First-principles data

Compound & Space group & Theory & Result \\
\hline
Mo₂IrSi₃ & P4/mmm & r2SCAN & average DOS within approximately ±0.2 eV of the Fermi level 0.582 states/eV per atom; unscreened plasma energy averaged over polarisation directions 6.436 eV; unscreened plasma energy in the basal plane 6.834 eV; ħω_p,c 5.558 eV; (ρλ)_avg over directions 7.647 10⁻¹⁶ Ω m²; basal-plane ρλ 6.895 10⁻¹⁶ Ω m² \\
CaNi3Al2 & P6/mmm & LDA & modulus of rigidity (Hill average) 75.17 GPa; Young's modulus (Voigt–Reuss–Hill average) 189.1 GPa; elastic stiffness coefficient c11 209.8 GPa; elastic stiffness coefficient c12 66.44 GPa; elastic stiffness coefficient c13 91.41 GPa; elastic stiffness coefficient c33 268.7 GPa \\